First-principles data

| crystal | space group | system | theory | remark | result |
|---|---|---|---|---|---|
| ZrSi2 | Cmcm | interstitial hydrogen (H_i) diffusion, w/o tunneling, ∥ [100] (fastest axis), P_H2 = 1 bar, hypothetical dilute solid solution with no compound formed | PBEsol + harmonic transition-state theory on rescaled r2SCAN geometries and vibrations | not checked against measurements | log₁₀[Φ/(atoms m⁻¹ s⁻¹)] at 100 °C 4.1; log₁₀[Φ/(atoms m⁻¹ s⁻¹)] at 400 °C 10.9; log₁₀[Φ/(atoms m⁻¹ s⁻¹)] at 800 °C 14.1 |
| RuAl | Pm-3m | unsupported Ø 1.52 nm nanowire with [110] axial orientation, made, Al29Ru29 per period, 58 atoms in total | PBEsol on rescaled r2SCAN geometries | this method missed its lab check on elements' work functions | work function 4.42 eV |
| wurtzite GaN | P63mc | vacancy of Ga next to interstitial H, charge 0, spin 1, about Cs symmetry, nucleus: Ga with 4 N at 1.89 to 1.98 Å, 4.7 Å from the atom with the most spin | DD-PBE0 on HSE06 geometries | the isotropic part lacks core polarization | isotropic hf interaction constant a of ⁶⁹Ga -10.6 MHz; ⁶⁹Ga anisotropic hyperfine parameter b (A∥ = a + 2b) 1.02 MHz |
| gas-phase dissociative ionization e⁻ + Ir(CO)(CNMe) → Ir(CNMe)⁺ + CO + 2 e⁻ | - | CNMe: methyl isocyanide | CCSD(T)//ωB97X-D3(BJ) | not checked against measurements | thermochemical threshold Eth(0 K) 9.64 eV |
| gas-phase dissociative electron attachment e⁻ + GeMe3(NHtBu) → GeMe3 + NHtBu⁻ | - | - | PBE0-D3(BJ)//ωB97X-D3(BJ) | not checked against measurements | thermochemical threshold Eth(0 K) 2.76 eV |
| gas-phase reaction between TiF4 and SiCl3 yielding TiF3 and SiCl3F by abstraction | - | - | r2SCAN-D4//ωB97X-D3(BJ) | the same calculation in ωB97M-V missed its lab check on activation energies | Δ‡H at 298 K (doublet PES, referenced to separated reactants) 26.2 kJ mol⁻¹ |
| polar orthorhombic ZrO2 (space group 29) with cation-site Mn at 6.25% and compensating O vacancies on 3.12% of the O sublattice | - | no applied stress, one quasirandom Zr30Mn2O62 supercell, single-domain homogeneous reversal, Pbcm-mediated, O crossing from one side of the cation planes to the other | r2SCAN+rVV10 | - | cell volume per cation at the saddle point 33.29 Å^3; calculated energy band gap (at the transition state) 2.1 eV |
| the reaction CH3CCH* → CH2CCH* + H* on Mo(111) | - | - | harmonic transition-state theory on r2SCAN+rVV10//rev-vdW-DF2 | the same calculation in rev-vdW-DF2 missed its lab check on barriers | log10 k_fwd (s⁻¹) at 200 °C 8.7; log10 k_fwd (s⁻¹) at 300 °C 9.4; log10 k_fwd (s⁻¹) at 400 °C 9.9; common logarithm of the rate constant of the back reaction in s⁻¹ per site, at 300 °C and unit coverages 4.6; log₁₀ of the surface reaction probability per collision from the gas phase at 300 °C 0.0 |
| gaseous GaC5H15N2 in the saturated vapor over solid Ga2(NMe2)4(Me)2 | - | molecular solid with P21/c symmetry, 4-formula-unit primitive cell, idealized ordered version of a disordered crystal | r2SCAN+rVV10//rev-vdW-DF2 | the same calculation in rev-vdW-DF2 missed its lab check on differences between like compounds; melting and decomposition are ignored | mole fraction at the temperature giving a vapor pressure of 1 Torr 7.6e-06 |
| alpha-Al2O3 | - | carbon interstitial, net spin moment: 1 μB for charge +1, 0 μB for charge 0, metastable defect configuration for charge +1 | DD-r2SCAN | one charge is never the lowest (negative U); a lower electronic state was found | (+1/0) CTL above the VBM 4.80 eV; donor ionization energy (+1/0) 5.35 eV |
| bare α-quartz SiO2(0001), closed by siloxane bridges | - | band of the antisymmetric C-H stretch of CH3 bonded to C (mixed with the C-H stretch of CH2 bonded to C and N; the lower in wavenumber of 2 such; 8 modes per cell) at the reacting site after the step Hf(NEtMe)4 → Hf(NEtMe)3* + NEtMe*, 1.4 nm² surface cell | r2SCAN+rVV10 | the product may have lower forms | mean length of the bonds involved in the stretch 1.093 angstrom; Cartesian IFC between the bonded atoms in the bond direction 29.7 eV/Å² |
| AlMe2Cl on the (111) face of bare Au | - | molecular adsorption, coverage 0.86 nm⁻² | rev-vdW-DF2 | the real surface's reconstruction is left out | shortest Al_ads–Au_surf bond distance 2.81 angstrom |
| reaction 1/2 [NiCl2]2(g) + 6 SiH2I2(g) → NiSi2(s) + 3 SiI4(g) + SiCl2(g) + 6 H2(g) | - | - | ωB97M-V with measured sublimation enthalpies and rev-vdW-DF2's formation energy of the solid | this method missed its lab check | ΔH_rxn(298 K) -1.88 eV |
| 4H-SiC | P6_3mc | defect pair of a vacant carbon site and a vacant carbon site, 4H polytype, charge -1, spin 1/2, on the quasi-cubic site of C and the quasi-cubic site of C, about C1 symmetry, nucleus: C with 4 Si at 1.88 to 1.90 Å, 1.88 Å from the atom with the most spin | DFT-HSE06 | - | ¹³C isotropic hyperfine parameter a_iso 18.0 MHz; dipolar ¹³C hyperfine coupling constant T (A∥ = a_iso + 2T) 3.51 MHz; local spin population from Voronoi analysis 0.039 electrons; site-projected net spin of s character (PAW sphere) 0.003 electrons; local p-channel spin population (PAW-sphere projection) 0.015 electrons |
| amorphous SiC:H with a hydrogen content of 42 at.% (simulation cell Si40C44H60) | - | one HF molecule, guest in the most stable position of one cell, its centre 2.38 Å from the nearest atom of the empty glass, nearest guest–host pair H–C at 1.79 Å | r2SCAN on r2SCAN+rVV10 geometries | not checked against measurements; the glass is a bond-switching model | E(host + dissolved gas) − E(host) − E(free gas) -0.36 eV |
| organosilicate glass (SiCOH) with CH3/Si = 2/3 (Si27C18O45H54 model) | - | one CO2 molecule, lowest-energy interstitial site of one cell, centre 2.52 Å from the nearest pristine host atom, shortest contact with the host O···H 2.55 Å, static configuration | r2SCAN+rVV10 | the glass is a bond-switching model | harmonic vibrational frequency of the guest's highest mode with the glass atoms frozen 2410 cm^-1; 2nd highest harmonic vibrational wavenumber of the guest in the rigid glass 1350 cm^-1; harmonic vibrational frequency of the guest's 3rd highest mode with the glass atoms frozen 640 cm^-1; ω_harm of the guest (4th highest mode, fixed host) 620 cm^-1; ω_harm of the guest (5th highest mode, fixed host) 150 cm^-1; ω_harm of the guest (6th highest mode, fixed host) 140 cm^-1 |